| Crystal | Space group | System | Theory | Remark | Result |
|---|---|---|---|---|---|
| wurtzite Al0.67Sc0.33N with La on 8.33% of the cation sites | - | (0001) film at -3% biaxial strain, one quasi-random Al28Sc16La4N48 cell, single domain | r2SCAN | not checked against measurements | elastic constant C11 271 GPa; elastic constant C12 151 GPa; elastic constant C13 119 GPa; elastic constant C33 259 GPa; elastic constant C44 62 GPa |
| transition state 2 of the aqueous-phase SiF<sub>3</sub>-OSi(OH)<sub>3</sub> + H<sub>2</sub>SO<sub>4</sub> reaction (Si–O scission, cluster model of SiO<sub>2</sub>) | - | 3 further explicit waters, etchant at 1 mol/L, its parts already together, associative path; at this point: Si-O forms | ωB97M-V/SMD//B3LYP-D4 | - | Si-O Wiberg bond order (bond to the leaving group) 0.64; intrinsic atomic orbital charge on the central Si 2.02 e; intrinsic atomic orbital charge on the leaving O -1.02 e; Si-O Wiberg bond order (forming bond) 0.11 |
| F on O's site in amorphous InGaZnO4 of low density (5.53 g/cm³) | - | at an O site originally bonded to Ga at 1.85 Å, Zn at 1.87 Å, Zn at 1.97 Å, Fermi level at the conduction band minimum, against ½F2 and ½O2 | DD-PBE0 | a learned potential made the glass; not checked against measurements; one site in one model; includes a lasting rearrangement of the glass | formation energy (charge -1) -0.04 eV |
| HfF<sub>4</sub> (100) | - | reaction Hf(acac)4* → Hf vacancy + Hf(acac)4(g) at a top Hf atom (originally bonded to 6 F), A = 1.52 nm² per surface cell | RPBE//r²SCAN+rVV10 | not checked against measurements; a state may be metastable; crowded by its periodic images | desorption energy of the etch product -2.69 eV |
| CoSi2 | Fm-3m | free-standing 3.99 nm thick (111) film, 39 atomic layers, both faces Si-terminated and cut 0.77 Å above the next Co layer, 300 K, current along [10-1] | r2SCAN | not checked against measurements | ballistic conductance per width 38.6 G₀/nm; ballistic conductance per cross-sectional area 0.751 ×10¹⁵ S/m²; ratio to the bulk's ballistic conductance per area 0.940; ratio to the bulk's conductivity (at the same constant relaxation time) 0.782 |
| amorphous 2:1:1 indium-gallium-zinc oxide | - | Ga atom (bonded to 5 O; to 4 O without the defect; 3.75 Å from the defect) at an O vacancy (charge +2; the missing O was bonded to 2 In and 1 Ga; nearest metals In at 2.2 Å, Ga at 2.9 Å, Zn at 3.2 Å, In at 3.4 Å and Ga at 3.8 Å) | r2SCAN | not checked against measurements; a learned potential made the glass; without the cell's charged background, about 0.2 eV higher per unit of positive charge; with the core hole its sign may differ | initial-state Ga 1s binding-energy shift (relative to its element's mean in the defect-free film) -0.11 eV; initial-state Ga 1s binding-energy shift (relative to the same atom without the defect) 0.01 eV |
| SO<sub>2</sub> on clean NiAl(110) | - | not dissociated, surface concentration 1.08E14 cm-2 | r²SCAN+rVV10 | this method missed its lab check | adsorption energy (negative if bound) -2.45 eV |
| polar o-Hf<sub>0.25</sub>Zr<sub>0.75</sub>O<sub>2</sub> with 3.12% of the cations replaced by Ce | - | zero stress, single Zr<sub>24</sub>Hf<sub>7</sub>CeO<sub>64</sub> SQS, single domain, axis 1 ∥ long axis, axis 3 ∥ P (fluorite reference) | r²SCAN+rVV10 | not checked against measurements | piezoelectric constant e33 -1.68 C/m²; piezoelectric constant e31 -1.64 C/m²; piezoelectric constant e32 -1.81 C/m²; piezoelectric constant e15 -0.23 C/m²; piezoelectric constant e24 0.70 C/m² |
| (110) face of silicon in which every outermost atom carries one hydrogen atom | - | reaction Si-H* + SiH4 → Si-SiH3* + H2, 1.25 nm² supercell, gas pressure 10 Pa | transition-state theory on rev-vdW-DF2//r²SCAN+rVV10 | this method missed its lab check on sticking probabilities; a lower path may exist | log10 of the net rate per site in s⁻¹, ignoring competing reactions (150 °C) -25.6; log10 of the net rate per site in s⁻¹, ignoring competing reactions (250 °C) -20.2; log10 of the net rate per site in s⁻¹, ignoring competing reactions (350 °C) -16.5; log10 of the net rate per site in s⁻¹, ignoring competing reactions (450 °C) -13.8 |
| oxygen interstitial close to the amorphous Al<sub>2</sub>O<sub>3</sub>/amorphous InGa<sub>3</sub>Zn<sub>2</sub>O<sub>8</sub> interface | - | on the a-InGa<sub>3</sub>Zn<sub>2</sub>O<sub>8</sub> side, 1.6 Å from interface 2, bonds: 1 O at charge +2, 2 Ga and 1 Zn at charge -2 | HSE06 | one site in one model; includes a wider rearrangement of the stack; not converged with the cell's size; this method missed its lab check; includes rebonding | vertical level above valence band of amorphous InGa3Zn2O8 (charge +2 to +1) 3.15 eV; relaxation energy after the vertical transition (charge +2 to +1) 1.96 eV; mass-weighted displacement ΔQ between the charge states (+2/+1) 13.7 amu^½ Å |
| monoclinic hafnium(IV) oxide | - | manganese incorporated on the hafnium sublattice (MnHf), charge -1, spin 2, about C1 symmetry, nucleus: Mn with 6 O at 1.88 to 2.26 Å, part of the defect and with the most spin | PBEsol on HSE06 geometries | transition-metal guests' couplings missed their lab check; the orbital term is left out, and may be large | isotropic ⁵⁵Mn hyperfine coupling a -115 MHz; axial ⁵⁵Mn hyperfine coupling b (A∥ = a + 2b) 28.5 MHz |
| the reaction Ta(N(CH3)2)* → Ta* + N(CH3)2* on Si-terminated TaSi2(10-12) | - | - | harmonic transition-state theory on r²SCAN+rVV10//rev-vdW-DF2 | the same calculation in rev-vdW-DF2 missed its lab check on barriers; the surface itself rearranges | log10 of the forward rate constant in s⁻¹ (200 °C) -1.0; log10 of the forward rate constant in s⁻¹ (300 °C) 1.2; log10 of the forward rate constant in s⁻¹ (400 °C) 2.7; log10 of the backward rate constant in s⁻¹ (300 °C, per site at unit coverages) 9.1 |